{"formula": "RbSrInBr6", "sg": "P-31c", "xc": "r²SCAN+rVV10", "Vzz(Br) [×10²¹ V/m²]": 23.6, "Br quadrupolar asymmetry parameter ηQ": 0.35, "absolute value of the nuclear quadrupole coupling constant of bromine [MHz]": 176, "maximum bromine nuclear quadrupole resonance (NQR) frequency [MHz]": 89.8}
{"formula": "NaIn(TeO3)2", "sg": "Pbca", "xc": "r2SCAN", "Vzz(Na) [×10²¹ V/m²]": -0.92, "Na quadrupolar asymmetry parameter ηQ": 0.72, "absolute value of the nuclear quadrupole coupling constant of sodium [MHz]": 2.31, "maximum sodium nuclear quadrupole resonance (NQR) frequency [MHz]": 1.25, "Vzz(In) [×10²¹ V/m²]": 3.23, "In quadrupolar asymmetry parameter ηQ": 0.66}
{"formula": "La4N2TeSe2", "sg": "C2/m", "xc": "r²SCAN+rVV10", "Vzz(Se) [×10²¹ V/m²]": -3.54, "Se quadrupolar asymmetry parameter ηQ": 0.29}
{"formula": "CuSeF", "sg": "C2/m", "xc": "r²SCAN+rVV10", "Vzz(F) [×10²¹ V/m²]": 4.19, "F quadrupolar asymmetry parameter ηQ": 0.84}
{"formula": "C15H8ClNO2", "sg": "P-1", "xc": "r²SCAN+rVV10", "Vzz(N) [×10²¹ V/m²]": -6.08, "N quadrupolar asymmetry parameter ηQ": 0.21, "absolute value of the nuclear quadrupole coupling constant of nitrogen [MHz]": 3.00, "maximum nitrogen nuclear quadrupole resonance (NQR) frequency [MHz]": 2.41, "Vzz(Cl) [×10²¹ V/m²]": 35.0, "Cl quadrupolar asymmetry parameter ηQ": 0.09}
{"formula": "YbPb3", "sg": "Pm-3m", "xc": "r2SCAN", "Vzz(Yb) [×10²¹ V/m²]": 0.00, "Vzz(Pb) [×10²¹ V/m²]": 30.1, "Pb quadrupolar asymmetry parameter ηQ": 0.00}
{"formula": "CaAg8Te6", "sg": "R-3", "xc": "r²SCAN+rVV10", "Vzz(Ca) [×10²¹ V/m²]": 0.64, "Ca quadrupolar asymmetry parameter ηQ": 0.00, "absolute value of the nuclear quadrupole coupling constant of calcium [MHz]": 0.627, "maximum calcium nuclear quadrupole resonance (NQR) frequency [MHz]": 0.134, "Vzz(Te) [×10²¹ V/m²]": -18.6, "Te quadrupolar asymmetry parameter ηQ": 0.54}
{"formula": "Y3CuAg2", "sg": "P4/mmm", "xc": "r2SCAN", "Vzz(Cu) [×10²¹ V/m²]": 0.55, "Cu quadrupolar asymmetry parameter ηQ": 0.00, "absolute value of the nuclear quadrupole coupling constant of copper [MHz]": 2.91, "maximum copper nuclear quadrupole resonance (NQR) frequency [MHz]": 1.46, "Vzz(Ag) [×10²¹ V/m²]": -0.52, "Ag quadrupolar asymmetry parameter ηQ": 0.00}
{"formula": "NaTl2PuCl6", "sg": "P21/c", "xc": "r²SCAN+U", "Vzz(Na) [×10²¹ V/m²]": 0.159, "Na quadrupolar asymmetry parameter ηQ": 0.44, "absolute value of the nuclear quadrupole coupling constant of sodium [MHz]": 0.401, "maximum sodium nuclear quadrupole resonance (NQR) frequency [MHz]": 0.207, "Vzz(Tl) [×10²¹ V/m²]": -3.56, "Tl quadrupolar asymmetry parameter ηQ": 0.29}
{"formula": "ZrRhPdGa", "sg": "I-4m2", "xc": "r2SCAN", "Vzz(Pd) [×10²¹ V/m²]": -2.08, "Pd quadrupolar asymmetry parameter ηQ": 0.00, "absolute value of the nuclear quadrupole coupling constant of palladium [MHz]": 33.2, "maximum palladium nuclear quadrupole resonance (NQR) frequency [MHz]": 9.97, "Vzz(Ga) [×10²¹ V/m²]": 1.61, "Ga quadrupolar asymmetry parameter ηQ": 0.00}
{"formula": "NaAgCa2Br6", "sg": "R3", "xc": "r²SCAN+rVV10", "Vzz(Na) [×10²¹ V/m²]": 0.125, "Na quadrupolar asymmetry parameter ηQ": 0.00, "absolute value of the nuclear quadrupole coupling constant of sodium [MHz]": 0.315, "maximum sodium nuclear quadrupole resonance (NQR) frequency [MHz]": 0.158, "Vzz(Ag) [×10²¹ V/m²]": 0.95, "Ag quadrupolar asymmetry parameter ηQ": 0.00}
{"formula": "La2PdAl", "sg": "R3m", "xc": "r2SCAN", "Vzz(Pd) [×10²¹ V/m²]": 9.84, "Pd quadrupolar asymmetry parameter ηQ": 0.00, "absolute value of the nuclear quadrupole coupling constant of palladium [MHz]": 157, "maximum palladium nuclear quadrupole resonance (NQR) frequency [MHz]": 47.1, "Vzz(Al) [×10²¹ V/m²]": 1.97, "Al quadrupolar asymmetry parameter ηQ": 0.00}
{"formula": "Ti10VSb5", "sg": "I422", "xc": "r2SCAN", "Vzz(V) [×10²¹ V/m²]": 1.97, "V quadrupolar asymmetry parameter ηQ": 0.01, "absolute value of the nuclear quadrupole coupling constant of vanadium [MHz]": 2.48, "maximum vanadium nuclear quadrupole resonance (NQR) frequency [MHz]": 0.531}
{"formula": "C10H18N2O8Zn", "sg": "P21/c", "xc": "r²SCAN+rVV10", "Vzz(N) [×10²¹ V/m²]": -7.27, "N quadrupolar asymmetry parameter ηQ": 0.09, "absolute value of the nuclear quadrupole coupling constant of nitrogen [MHz]": 3.59, "maximum nitrogen nuclear quadrupole resonance (NQR) frequency [MHz]": 2.78, "Vzz(Zn) [×10²¹ V/m²]": -3.35, "Zn quadrupolar asymmetry parameter ηQ": 0.21}
{"formula": "NiPTe", "sg": "Pbcn", "xc": "r²SCAN+rVV10", "Vzz(Ni) [×10²¹ V/m²]": -9.35, "Ni quadrupolar asymmetry parameter ηQ": 0.03, "absolute value of the nuclear quadrupole coupling constant of nickel [MHz]": 36.6, "maximum nickel nuclear quadrupole resonance (NQR) frequency [MHz]": 18.3, "Vzz(P) [×10²¹ V/m²]": -7.37, "P quadrupolar asymmetry parameter ηQ": 0.95}
{"formula": "MgMn2Pd5", "sg": "I4/mmm", "xc": "r2SCAN", "Vzz(Mg) [×10²¹ V/m²]": -0.10, "Mg quadrupolar asymmetry parameter ηQ": 0.00, "absolute value of the nuclear quadrupole coupling constant of magnesium [MHz]": 0.463, "maximum magnesium nuclear quadrupole resonance (NQR) frequency [MHz]": 0.139, "Vzz(Mn) [×10²¹ V/m²]": -0.99, "Mn quadrupolar asymmetry parameter ηQ": 0.00}